Simulation summary

| Formula | Symmetry | System | Theory | Remark | Result |
|---|---|---|---|---|---|
| Ba2CaTaO6 | C2/m | - | MACE-MPA-0 (machine-learned potential) | - | formation enthalpy -2.95 eV per atom |
| Pb2ZnO2Cl2 | C2/m | - | r²SCAN+rVV10 | - | mean bond length between the Cl site and its 2 nearest neighbours 2.685 Å |
| KRbAuBr3Cl | Pm | - | HSE06 hybrid DFT | - | mean atomic volume 36.0 Å^3/atom |
| Ga2AlPAs2 | P3m1 | at 8 GPa | HSE06 hybrid DFT | - | calculated Eg (direct) 2.559 eV |
| Ta4ZrVN6 | P-6 | same cell size and shape as Ta4NbVN6 | DFT-LDA | - | mean density of states in a window of roughly ±0.4 eV centred on EF 0.161 states/eV per atom |
| Hf2Se | P6_3/mmc | - | HISS | - | calculated band gap 0.00 eV |
| YAgOSe | P4/nmm | - | HSE06 hybrid DFT | - | calculated Eg (direct) 2.018 eV |
| ordered Ba0.5Sr0.5 | Pmmn | - | HSE06 hybrid DFT | - | mean density of states in a window of roughly ±0.2 eV centred on EF 1.066 states/eV per atom; Fermi-surface average of vF 2.233 10⁵ m/s |
| Li2AlH5 | P4/mmm | - | DFT (PBEsol) | - | mh* (harmonic average over directions) 0.738 m_0 |
| K2NaCuF6 | Fm-3m | - | r2SCAN meta-GGA | - | formation enthalpy -2.60 eV per atom |
| ScAgGa | P-6m2 | - | BLYP | - | mean density of states in a window of roughly ±0.2 eV centred on EF 0.801 states/eV per atom; Fermi-surface average of vF 3.928 10⁵ m/s |
| SrLaIr2P2 | P-3m1 | - | r2SCAN meta-GGA | without LO-TO splitting | highest Γ-point phonon frequency 330 cm^-1 |
| ScHf3Zr2 | P-62m | - | r²SCAN+SOC | - | mean density of states in a window of roughly ±0.2 eV centred on EF 0.634 states/eV per atom |
| CaCu4In | F-43m | - | HSE06 hybrid DFT | without LO-TO splitting | highest Γ-point phonon frequency 233 cm^-1 |
| MgNb2S6 | C2/m | same cell size and shape as MgV2S6 | DFT (PBEsol) | - | lowest zone-center optical phonon frequency (negative if imaginary) 38.12 cm^-1; ε∞ (isotropic average) 10.06; orientationally averaged refractive index in the long-wavelength limit 3.172 |
| Ti3Rh | Fm-3m | - | DFT-LDA | not the ground state | net magnetization 0.00 μB per atom |
| RhAl6Ge2 | P-62m | - | HSE06 hybrid DFT | - | calculated band gap 0.00 eV |
| NaPd2H | Fd-3m | - | rSCAN | doubtful: it includes the strain energy of another functional's geometry | formation enthalpy -0.19 eV per atom |
| Cu3Zn5 | Cmmm | - | HSE06 hybrid DFT | doubtful: it includes the strain energy of another functional's geometry | formation enthalpy -0.08 eV per atom |
| CsTiO6I | P312 | -3% equibiaxial strain in (0001) | PBEsol+DMFT | - | maximum dynamically screened moment of a d shell in the paramagnetic state 0.000 μ_B; highest instantaneous on-site magnetic moment of the d electrons 1.156 μ_B |
| LaAuZn2Si | Imm2 | on the lattice of LaAuZn2Ge | DFT (PBEsol) | - | mean density of states in a window of roughly ±0.2 eV centred on EF 0.359 states/eV per atom; direction-averaged ωp 4.740 eV; ρ × λ (directional average) 15.62 10⁻¹⁶ Ω m² |
| Nb3Cu2 | I4/mmm | same cell size and shape as V3Cu2 | DFT (PBEsol) | doubtful | intraband plasma frequency ωp (E ∥ c) 5.499 eV |
| BaZn2SiGe | Imm2 | - | mBEEF | - | mean density of states in a window of roughly ±0.2 eV centred on EF 0.253 states/eV per atom |
| Ti2NAs | R3m | - | r2SCAN meta-GGA | - | electron-phonon resistivity at 300 K 23.3 μΩ·cm |